Computed values

Calculations on a surface Ni atom (bonded to H and 5 Si, and to Si of the adsorbate; 0.2 Å above the adsorbate-free surface's top heavy atom) beside intact adsorbed SiH3(NEt2) on pristine NiSi(010) in the Pnma setting with b as the smallest lattice parameter (areal coverage of 0.89 per square nanometer) with PBEsol ΔSCF on r2SCAN+rVV10 geometries (remark: its lab check passed, but had no case like this; the thin slab distorts; the surface is metastable, as it has a lower form) yield a Ni 2p3/2 binding energy shift relative to the substrate peak of -0.39 eV.